Computed values

Within PET-MAD-S 1.6 (machine-learned potential), Cd2SnSiAs4 (I-42m) is found to have a C44 of 39.02 GPa, a polycrystalline Poisson's ratio ν (Hill average) of 0.291, a polycrystalline longitudinal sound velocity of 4.222 km s⁻¹, a polycrystalline shear wave velocity of 2.293 km s⁻¹ and a Debye characteristic temperature from elastic data of 256.6 K.
LaRbSSe (#160) was studied in PET-OMat-S (machine-learned potential), where its C44 equals 18.26 GPa, its polycrystalline Poisson's ratio ν (Hill average) equals 0.253, its polycrystalline longitudinal sound velocity equals 3.761 km s⁻¹, its polycrystalline shear wave velocity equals 2.164 km s⁻¹ and its Debye characteristic temperature from elastic data equals 223.3 K.
Within DFT-PBEsol, Ni₄ReSc (#216) is found to have a C44 of 53.22 GPa, a maximum site-projected spin moment of 0.825 μ_B, a polycrystalline Poisson's ratio ν (Hill average) of 0.362, a polycrystalline longitudinal sound velocity of 5.358 km s⁻¹, a polycrystalline shear wave velocity of 2.491 km s⁻¹ and a Debye characteristic temperature from elastic data of 361.6 K.
Within MACE-MPA-0 (machine-learned potential), ZrBi₂SrO₆ (#148) is found to have a C44 of 36.13 GPa, a polycrystalline Poisson's ratio ν (Hill average) of 0.277, a polycrystalline longitudinal sound velocity of 4.330 km s⁻¹, a polycrystalline shear wave velocity of 2.406 km s⁻¹ and a Debye characteristic temperature from elastic data of 310.9 K.
VSnO2 (R-3m) was studied in SevenNet-l3i5 (machine-learned potential), where its C44 equals 24.74 GPa and its polycrystalline Poisson's ratio ν (Hill average) equals 0.394.
Al₂SrSe₄ (#125) was studied in MACE-MPA-0+D3(BJ) (machine-learned potential), where its C44 equals 24.02 GPa, its highest zone-center phonon frequency of the computed cell equals 424.4 1/cm, its polycrystalline Poisson's ratio ν (Hill average) equals 0.252, its polycrystalline longitudinal sound velocity equals 4.091 km s⁻¹, its polycrystalline shear wave velocity equals 2.357 km s⁻¹ and its Debye characteristic temperature from elastic data equals 262.8 K.
PbInScBr₆ (#149) was studied in PET-OMat-S (machine-learned potential), where its C44 equals 4.82 GPa, its polycrystalline Poisson's ratio ν (Hill average) equals 0.344, its polycrystalline longitudinal sound velocity equals 2.163 km s⁻¹, its polycrystalline shear wave velocity equals 1.056 km s⁻¹ and its Debye characteristic temperature from elastic data equals 105.0 K.
Within PET-OMat-S (machine-learned potential), Ta3Mo2Co (P4/mmm) is found to have a C44 of 47.80 GPa, a polycrystalline Poisson's ratio ν (Hill average) of 0.361, a polycrystalline longitudinal sound velocity of 4.700 km s⁻¹, a polycrystalline shear wave velocity of 2.189 km s⁻¹ and a Debye characteristic temperature from elastic data of 290.7 K.
Ag₃CdAu₂Pd₆ (#107) was studied in SevenNet-0 (machine-learned potential), where its C44 equals 48.59 GPa, its polycrystalline Poisson's ratio ν (Hill average) equals 0.407, its polycrystalline longitudinal sound velocity equals 3.639 km s⁻¹, its polycrystalline shear wave velocity equals 1.443 km s⁻¹ and its Debye characteristic temperature from elastic data equals 189.5 K.
VNb₂Si₂ (#127) was studied in SevenNet-0 (machine-learned potential), where its C44 equals 70.11 GPa, its polycrystalline Poisson's ratio ν (Hill average) equals 0.384, its polycrystalline longitudinal sound velocity equals 6.041 km s⁻¹, its polycrystalline shear wave velocity equals 2.621 km s⁻¹ and its Debye characteristic temperature from elastic data equals 356.2 K.
Al₂GaSc₂N₅ (#166) was studied in PET-MAD-S 1.6 (machine-learned potential), where its C44 equals 149.4 GPa, its polycrystalline Poisson's ratio ν (Hill average) equals 0.213, its polycrystalline longitudinal sound velocity equals 9.620 km s⁻¹, its polycrystalline shear wave velocity equals 5.811 km s⁻¹ and its Debye characteristic temperature from elastic data equals 898.2 K.
Within PET-OMat-S (machine-learned potential), Al₃CuNiPdY₃ (#174) is found to have a C44 of 51.44 GPa, a polycrystalline Poisson's ratio ν (Hill average) of 0.361, a polycrystalline longitudinal sound velocity of 4.652 km s⁻¹, a polycrystalline shear wave velocity of 2.172 km s⁻¹ and a Debye characteristic temperature from elastic data of 271.9 K.
La₃As₂S (#164) was studied in MACE-MPA-0 (machine-learned potential), where its C44 equals 53.45 GPa, its polycrystalline Poisson's ratio ν (Hill average) equals 0.252, its polycrystalline longitudinal sound velocity equals 4.569 km s⁻¹, its polycrystalline shear wave velocity equals 2.630 km s⁻¹ and its Debye characteristic temperature from elastic data equals 285.8 K.
Within PET-OMat-S (machine-learned potential), Sc₂SiTe (#166) is found to have a C44 of 51.54 GPa, a polycrystalline Poisson's ratio ν (Hill average) of 0.258, a polycrystalline longitudinal sound velocity of 5.152 km s⁻¹, a polycrystalline shear wave velocity of 2.941 km s⁻¹ and a Debye characteristic temperature from elastic data of 341.4 K.
SnZnCl₆ (#148) was studied in SevenNet-l3i5 (machine-learned potential), where its C44 equals 14.20 GPa, its polycrystalline Poisson's ratio ν (Hill average) equals 0.304, its polycrystalline longitudinal sound velocity equals 3.674 km s⁻¹, its polycrystalline shear wave velocity equals 1.948 km s⁻¹ and its Debye characteristic temperature from elastic data equals 225.0 K.
CoVSi (#216) was studied in AM05, where its C44 equals 119.9 GPa, its polycrystalline Poisson's ratio ν (Hill average) equals 0.267, its polycrystalline longitudinal sound velocity equals 7.788 km s⁻¹, its polycrystalline shear wave velocity equals 4.390 km s⁻¹ and its Debye characteristic temperature from elastic data equals 621.8 K.
Within PET-OMAD-S (machine-learned potential), CdCaCs₂P₂ (#115) is found to have a C44 of 11.29 GPa, a polycrystalline Poisson's ratio ν (Hill average) of 0.243, a polycrystalline longitudinal sound velocity of 3.153 km s⁻¹, a polycrystalline shear wave velocity of 1.836 km s⁻¹ and a Debye characteristic temperature from elastic data of 194.5 K.
Within MACE-MPA-0 (machine-learned potential), Y₂LaNC₂ (#164) is found to have a C44 of 33.42 GPa, a polycrystalline Poisson's ratio ν (Hill average) of 0.320, a polycrystalline longitudinal sound velocity of 5.308 km s⁻¹, a polycrystalline shear wave velocity of 2.731 km s⁻¹ and a Debye characteristic temperature from elastic data of 352.4 K.
VPbO₂H (#123) was studied in hybrid DFT (HSE06) (remark: not the ground state), where its C44 equals 65.02 GPa, its maximum site-projected spin moment equals 1.532 μ_B, its polycrystalline Poisson's ratio ν (Hill average) equals 0.264, its polycrystalline longitudinal sound velocity equals 5.518 km s⁻¹, its polycrystalline shear wave velocity equals 3.124 km s⁻¹ and its Debye characteristic temperature from elastic data equals 455.2 K.
Within SevenNet-0 (machine-learned potential), Mg2BiSbO6 (R-3) is found to have a C44 of 49.47 GPa, a polycrystalline Poisson's ratio ν (Hill average) of 0.284, a polycrystalline longitudinal sound velocity of 5.816 km s⁻¹, a polycrystalline shear wave velocity of 3.195 km s⁻¹ and a Debye characteristic temperature from elastic data of 445.2 K.
Ti3Te2Se (R32) was studied in optB88-vdW, where its C44 equals 88.20 GPa, its polycrystalline Poisson's ratio ν (Hill average) equals 0.232, its polycrystalline longitudinal sound velocity equals 5.261 km s⁻¹, its polycrystalline shear wave velocity equals 3.107 km s⁻¹ and its Debye characteristic temperature from elastic data equals 374.7 K.
Within DFT (r2SCAN), Na3TiF7 (R3m) is found to have a C44 of 29.53 GPa, a highest zone-center phonon frequency of the computed cell of 558.7 1/cm, a polycrystalline Poisson's ratio ν (Hill average) of 0.393, a polycrystalline longitudinal sound velocity of 4.409 km s⁻¹, a polycrystalline shear wave velocity of 1.849 km s⁻¹ and a Debye characteristic temperature from elastic data of 266.8 K.
IrCaB (#187) was studied in PET-OMat-S (machine-learned potential), where its C44 equals 29.46 GPa, its polycrystalline Poisson's ratio ν (Hill average) equals 0.328, its polycrystalline longitudinal sound velocity equals 4.343 km s⁻¹, its polycrystalline shear wave velocity equals 2.196 km s⁻¹ and its Debye characteristic temperature from elastic data equals 284.9 K.
ZrAg₃Y₃Te₈ (#166) was studied in PET-OMAD-S (machine-learned potential), where its C44 equals 10.98 GPa, its polycrystalline Poisson's ratio ν (Hill average) equals 0.356, its polycrystalline longitudinal sound velocity equals 3.215 km s⁻¹, its polycrystalline shear wave velocity equals 1.522 km s⁻¹ and its Debye characteristic temperature from elastic data equals 165.9 K.
Within DFT-PBEsol, HgCd₄S₄Se (#160) is found to have a C44 of 14.43 GPa, a polycrystalline Poisson's ratio ν (Hill average) of 0.371, a polycrystalline longitudinal sound velocity of 3.810 km s⁻¹, a polycrystalline shear wave velocity of 1.723 km s⁻¹ and a Debye characteristic temperature from elastic data of 196.6 K.
Within DFT-PBEsol, ordered Ga₀.₈₇₅Al₀.₁₂₅Sb (#160) is found to have a C44 of 27.30 GPa, a polycrystalline Poisson's ratio ν (Hill average) of 0.253, a H_V (empirical estimate) of 4.592 GPa, a polycrystalline longitudinal sound velocity of 4.127 km s⁻¹, a polycrystalline shear wave velocity of 2.373 km s⁻¹ and a Debye characteristic temperature from elastic data of 256.5 K.
Within PET-OMat-S (machine-learned potential), PbPtF₆ (#148) is found to have a C44 of 19.81 GPa, a polycrystalline Poisson's ratio ν (Hill average) of 0.177, a polycrystalline longitudinal sound velocity of 2.019 km s⁻¹, a polycrystalline shear wave velocity of 1.264 km s⁻¹ and a Debye characteristic temperature from elastic data of 160.7 K.
Ga₆P₃As₂Sb (#156) was studied in PET-MAD-S 1.6 (machine-learned potential), where its C44 equals 35.30 GPa, its polycrystalline Poisson's ratio ν (Hill average) equals 0.243, its H_V (empirical estimate) equals 6.337 GPa, its polycrystalline longitudinal sound velocity equals 5.058 km s⁻¹, its polycrystalline shear wave velocity equals 2.948 km s⁻¹ and its Debye characteristic temperature from elastic data equals 345.2 K.
Ga₂Ni₂Ba (#139) was studied in SevenNet-0 (machine-learned potential), where its C44 equals 34.80 GPa, its polycrystalline Poisson's ratio ν (Hill average) equals 0.359, its polycrystalline longitudinal sound velocity equals 3.489 km s⁻¹, its polycrystalline shear wave velocity equals 1.634 km s⁻¹ and its Debye characteristic temperature from elastic data equals 204.2 K.
Ti2Nb4CN5 (P3m1) was studied in PET-OMat-S (machine-learned potential), where its C44 equals 119.2 GPa, its polycrystalline Poisson's ratio ν (Hill average) equals 0.256, its polycrystalline longitudinal sound velocity equals 8.405 km s⁻¹, its polycrystalline shear wave velocity equals 4.814 km s⁻¹ and its Debye characteristic temperature from elastic data equals 719.6 K.
Within PET-OMat-S (machine-learned potential), In₃NiAg (#156) is found to have a C44 of 28.03 GPa, a polycrystalline Poisson's ratio ν (Hill average) of 0.332, a polycrystalline longitudinal sound velocity of 3.531 km s⁻¹, a polycrystalline shear wave velocity of 1.772 km s⁻¹ and a Debye characteristic temperature from elastic data of 215.8 K.
RuW₄ (#87) was studied in PET-OMAD-S (machine-learned potential), where its C44 equals 130.6 GPa, its polycrystalline Poisson's ratio ν (Hill average) equals 0.342, its polycrystalline longitudinal sound velocity equals 4.943 km s⁻¹, its polycrystalline shear wave velocity equals 2.422 km s⁻¹ and its Debye characteristic temperature from elastic data equals 326.1 K.